Crystal & System & Method & Remark & Calculated energy band gap [eV] \\
\hline
monolayer GaSe-type AlS on a polar monolayer of α-In2Se3-type Ga2S3 & 1×1 on 1×1 cells, the polar layer strained to fit, the polar layer's dipole towards GaSe-type AlS, which lies on its fourfold side & rev-vdW-DF2 & not checked against measurements & 1.09 \\